First-principles data

According to optB88-vdW//rev-vdW-DF2, high-temperature trivanadium pentoxide (remark: not checked against measurements; open d shells are described poorly without a U) has a ΔH$_f$(298 K) from V(s) and O$_2$(g, 1 bar), harmonic approximation of -2.574 eV per atom. According to rev-vdW-DF2, orthorhombic Pt$_2$Al (Pnma) has a Δ$_f$H at T = 298 K within the harmonic approximation of -0.852 eV per atom.